Simulation summary

InAlBP3 (Imm2) by BLYP -> harmonic average of the effective mass of holes over crystal directions 0.277 m_e
RbHg<sub>2</sub>AlTe<sub>4</sub> (I222) by LDA -> harmonic average of the effective mass of holes over crystal directions 0.663 m_e
KMg<sub>4</sub>PAs<sub>2</sub> (P4/mmm), at 3 GPa by GLLB-SC -> harmonic average of the effective mass of holes over crystal directions 0.634 m_e
C3H9ClSi (P21/m), at 1.5 GPa by BLYP+D3 (remark: doubtful) -> harmonic average of the effective mass of holes over crystal directions 1.814 m_e
Mg<sub>3</sub>Sn<sub>2</sub>ZnO<sub>6</sub> (P4mm) by LDA -> harmonic average of the effective mass of holes over crystal directions 2.050 m_e
CI<sub>3</sub>F<sub>3</sub>Si (C2/m) by vdW-DF-C09 (remark: doubtful) -> harmonic average of the effective mass of holes over crystal directions 1.708 m_e
Sn<sub>3</sub>PtS<sub>7</sub>Te (R3m), +3% [0001] uniaxial strain, lateral dimensions fixed by PBEsol -> harmonic average of the effective mass of holes over crystal directions 0.872 m_e, strain energy 6.566 meV atom⁻¹, tension-positive uniaxial stress 2.966 GPa
Ta2O5 (C2/m), -2.25% biaxial strain in the (010) plane by r2SCAN -> harmonic average of the effective mass of holes over crystal directions 1.261 m_e, strain energy 8.763 meV atom⁻¹, direction-averaged in-plane stress σ<sub>ip</sub> (positive for tension) -3.344 GPa
Cs<sub>2</sub>AuBi (Cmcm), +3% (100) biaxial strain by PBEsol -> harmonic average of the effective mass of holes over crystal directions 1.063 m_e, strain energy 6.654 meV atom⁻¹, direction-averaged in-plane stress σ<sub>ip</sub> (positive for tension) 0.812 GPa
CH7P7O4 (Pc), +1% biaxial strain in the (100) plane by r²SCAN+D3(BJ)-ATM -> harmonic average of the effective mass of holes over crystal directions 1.554 m_e
NaAgTlAlS<sub>4</sub> (I-4), keeping the CuAgTlAlS<sub>4</sub> lattice by PBEsol -> harmonic average of the effective mass of holes over crystal directions 1.193 m_e
YTiTaO6 (P-31c) by rSCAN (remark: doubtful) -> harmonic average of the effective mass of holes over crystal directions 1.816 m_e
Na<sub>2</sub>Se (Pn-3m), keeping the Ag<sub>2</sub>Se lattice by LDA+SOC -> harmonic average of the effective mass of holes over crystal directions 0.634 m_e
Sr<sub>3</sub>Ga<sub>3</sub>Ge<sub>2</sub>TaO<sub>14</sub> (P321), +2% (0001) biaxial strain by PBEsol (remark: doubtful) -> harmonic average of the effective mass of holes over crystal directions 2.963 m_e
Ba<sub>3</sub>Sc<sub>2</sub>Cu<sub>2</sub>O<sub>5</sub>S<sub>2</sub> (I4/mmm) by PBEsol -> harmonic average of the effective mass of holes over crystal directions 1.099 m_e
NaScTe<sub>2</sub> (P6<sub>3</sub>/mmc) by LDA -> harmonic average of the effective mass of holes over crystal directions 0.241 m_e
C<sub>6</sub>H<sub>18</sub>N<sub>8</sub>O<sub>6</sub>S<sub>2</sub> (P-1), -2.4% (001) biaxial strain by r²SCAN+D3(BJ) (remark: doubtful) -> harmonic average of the effective mass of holes over crystal directions 5.936 m_e
HgZn<sub>3</sub>S<sub>3</sub>Te (P3m1) by r2SCAN (remark: doubtful: the gap is so narrow that the bands may be inverted) -> harmonic average of the effective mass of holes over crystal directions 0.240 m_e
Ge<sub>2</sub>H<sub>12</sub>B<sub>2</sub>N<sub>2</sub> (P2<sub>1</sub>/c) by rVV10 (remark: doubtful) -> harmonic average of the effective mass of holes over crystal directions 1.571 m_e
In<sub>3</sub>Al<sub>5</sub>PAs<sub>7</sub> (Pm) by SCAN+rVV10 -> harmonic average of the effective mass of holes over crystal directions 0.220 m_e, median energy of optical transitions 4.455 eV
GeH<sub>3</sub>BCl<sub>5</sub>NSi (P2<sub>1</sub>/m), at 3 GPa by r²SCAN+D3(BJ) -> harmonic average of the effective mass of holes over crystal directions 2.019 m_e
SiClF<sub>3</sub> (Cmc2<sub>1</sub>), at 3 GPa by LDA (remark: doubtful) -> harmonic average of the effective mass of holes over crystal directions 2.490 m_e
BaNb2O6 (Pmma), -0.8% biaxial strain in the (010) plane by EV93 -> harmonic average of the effective mass of holes over crystal directions 2.242 m_e
YHfTaO<sub>6</sub> (P-31c) by r2SCAN (remark: doubtful) -> harmonic average of the effective mass of holes over crystal directions 2.067 m_e
KBaSb (P-62m) by PBEsol -> harmonic average of the effective mass of holes over crystal directions 0.222 m_e, isotropic shear modulus μ (Hill approximation) 13.63 GPa, isotropic Young's modulus in the Voigt–Reuss–Hill (VRH) scheme 34.42 GPa, elastic stiffness c11 40.17 GPa, elastic stiffness c12 16.15 GPa
In4SiO8 (C2/m), at 8 GPa by PBEsol (remark: doubtful) -> harmonic average of the effective mass of holes over crystal directions 3.541 m_e
Au<sub>2</sub>Bi<sub>2</sub>ZrO<sub>4</sub>Se<sub>2</sub> (I4/mmm) by rev-vdW-DF2 -> harmonic average of the effective mass of holes over crystal directions 0.523 m_e
C20H10N2 (P-1), at 4 GPa by r²SCAN+D3(BJ) (remark: doubtful) -> harmonic average of the effective mass of holes over crystal directions 2.184 m_e
AgAlS<sub>2</sub> (Pna2<sub>1</sub>), +3% [001] uniaxial strain, lateral dimensions fixed by PBEsol (remark: doubtful) -> harmonic average of the effective mass of holes over crystal directions 0.722 m_e
Ge2SeTe (P21/m) by LDA (remark: doubtful: the gap is so narrow that the bands may be inverted) -> harmonic average of the effective mass of holes over crystal directions 0.192 m_e
Zn<sub>2</sub>SnSiP<sub>4</sub> (I-4) by SCAN+rVV10 -> harmonic average of the effective mass of holes over crystal directions 0.247 m_e
Xe (Im-3m), under +2.4% shear between [001] and [110] by HSE06+D3 (remark: doubtful) -> harmonic average of the effective mass of holes over crystal directions 2.059 m_e